crystal & symmetry & case & method & remark & me* [m0] \\
\hline
C8H6O4S2W & P-1, No. 2 & 3 GPa & r2SCAN+rVV10 & - & 2.96 \\
ordered Sc0.625Ga0.375N & Cmmm, No. 65 & - & r²SCAN & - & 0.32 \\
beta-O & R-3m & +2% biaxial strain in the (0001) plane, other dimensions held & LDA & - & 2.59 \\
CsSnI2Br & Pmmm, No. 47 & - & GGA-PBEsol & - & 0.21 \\
C28H26Ge2 & P-1, No. 2 & - & HSE06+D3 & doubtful: two programs disagree under rVV10 & 3.59 \\
SnPb2TeO4Br2 & Amm2, No. 38 & (100) biaxial strain, ε = +2.4% & HSE06 & - & 0.34 \\
Tl4MnSnF12 & R-3m, No. 166 & biaxially strained by +1% in the (0001) plane, cell otherwise fixed & GGA-PBEsol & doubtful & 7.95 \\
pyrochlore-type indium disilicate & - & (001) biaxial strain, ε = +2% & GGA-PBEsol & - & 0.26 \\
C4H3RuO4P & Cc, No. 9 & - & r2SCAN+D3(BJ) & doubtful & 4.39 \\
SiN2 & Pa-3, No. 205 & +2.4% uniaxial deformation along [001], cell otherwise fixed & GGA-PBEsol & - & 0.62 \\
alpha-lead(II) oxide & P4/nmm, No. 129 & +4.5% [100]/[001] shear strain & optB86b-vdW & - & 0.31 \\
TiRuAl2 & F-43m, No. 216 & (111) biaxial strain, ε = +1.5% & vdW-DF-C09 & - & 0.40 \\